Task: estimate the r²SCAN+rVV10 result for a rearranged form of fluorinated β-Ga2O3(010), with terminal F and bridging F, after replacing 4.4 O per nm² by 2 F each (surface unit cell of 1.37 nm²) (remark: a rebuilt layer, which a real surface needn't reach; from a provisional projection).
Answer: mean ICOHP per F-Ga bond, added F with 2 Ga neighbors -4.44 eV and ICOBI bond index of the F–Ga bonds, averaged over added F with Ga coordination number 2 0.38